Computed values

Compound & Space group & Theory & Incompressibility [GPa] \\
\hline
Rb$_2$CN$_2$ & #71 & r2SCAN+rVV10 & 25 \\